PBEsol gives AlGa4N3As2 (P1, no. 1) an energy of mixing ΔE_mix (reference states: Al5N3As2 and Ga5N3As2, both in space group C2) of -18.89 meV per atom.

WC gives Al2Ga3N3As2 (C2) (remark: doubtful: it includes the strain energy of another functional's geometry) an energy of mixing ΔE_mix (reference states: Al5N3As2 and Ga5N3As2, both in space group C2) of -38.94 meV per atom.